Computed values

amorphous oxide with a metal composition of In:Ga:Zn = 3:2:1, In atom (neighbours O at 2.12, 2.13, 2.15, 2.19, 2.36 and 2.53 Å; nearest metal In at 3.02 Å; 4.49 Å from the defect) at an O vacancy with one H 3.1 Å away (charge 0; as H on metal; the missing O was bonded to 2 In and 2 Ga; the metals nearest to the vacant site are Zn at 2.2 Å, In at 2.2 Å, In at 2.3 Å, In at 2.5 Å and Ga at 3.6 Å) by LAK on r2SCAN geometries (remark: not checked against measurements; a learned potential made the glass; it may ionize in a larger cell; the isotropic part lacks core polarization; this form is never the stable one in HSE06) → A_iso(¹¹⁵In) 146 MHz, ¹¹⁵In HFCC (smallest-magnitude principal component) 145 MHz, intermediate-magnitude principal value of the ¹¹⁵In hyperfine tensor 145 MHz, ¹¹⁵In A-tensor principal value (largest by absolute value) 149 MHz
amorphous InGaZnO4 (cooled at 270 K/ps), In atom (neighbours O at 2.05, 2.10, 2.21, 2.25 and 2.26 Å; nearest metal Ga at 3.01 Å; 4.67 Å from the defect) at an O vacancy holding one H (charge 0; as H on metal; the missing O was bonded to 1 In and 3 Zn; nearest metals Zn at 1.9 Å, Zn at 2.1 Å, Zn at 2.3 Å, In at 2.5 Å and Ga at 3.7 Å) by r2SCAN (remark: not checked against measurements; a learned potential made the glass; the structure isn't a minimum in HSE06; this method's Ga and In couplings were 30 to 70% too small in two measured radicals; the isotropic part lacks core polarization; this form is never the stable one in HSE06) → A_iso(¹¹⁵In) 240 MHz, ¹¹⁵In HFCC (smallest-magnitude principal component) 227 MHz, intermediate-magnitude principal value of the ¹¹⁵In hyperfine tensor 230 MHz, ¹¹⁵In A-tensor principal value (largest by absolute value) 263 MHz
amorphous In-Ga-Zn oxide (In:Ga:Zn = 2:1:1), In atom (neighbours O at 2.02, 2.07, 2.08 and 2.27 Å; H at 2.44 Å; nearest metal Zn at 2.97 Å; 2.26 Å from the defect) at an O vacancy with one H 2.0 Å away (charge 0; as H on metal; the missing O was bonded to 1 In, 1 Ga and 1 Zn; the metals nearest to the vacant site are Ga at 1.7 Å, In at 2.3 Å, Zn at 2.6 Å, Zn at 2.9 Å and Ga at 3.4 Å) by HSE06 on r2SCAN geometries (remark: not checked against measurements; a learned potential made the glass; this method's Ga and In couplings were 30 to 70% too small in two measured radicals; the isotropic part lacks core polarization; this form is never the stable one in HSE06) → A_iso(¹¹⁵In) 124 MHz, ¹¹⁵In HFCC (smallest-magnitude principal component) 101 MHz, intermediate-magnitude principal value of the ¹¹⁵In hyperfine tensor 103 MHz, ¹¹⁵In A-tensor principal value (largest by absolute value) 169 MHz
amorphous In-Ga-Zn oxide (In:Ga:Zn = 1:1:2), In atom (neighbours O at 2.06, 2.13, 2.15 and 2.23 Å; H at 1.93 Å; nearest metal Zn at 3.03 Å; 1.93 Å from the defect) at an O vacancy holding one H (charge 0; as H on metal; the missing O was bonded to 2 In and 2 Zn; nearest metals In at 2.0 Å, Zn at 2.1 Å, In at 2.2 Å, Zn at 2.2 Å and Zn at 3.5 Å) by HSE06 on r2SCAN geometries (remark: not checked against measurements; a learned potential made the glass; this method's Ga and In couplings were 30 to 70% too small in two measured radicals; the isotropic part lacks core polarization; this form is never the stable one in HSE06) → A_iso(¹¹⁵In) 235 MHz, ¹¹⁵In HFCC (smallest-magnitude principal component) 221 MHz, intermediate-magnitude principal value of the ¹¹⁵In hyperfine tensor 223 MHz, ¹¹⁵In A-tensor principal value (largest by absolute value) 261 MHz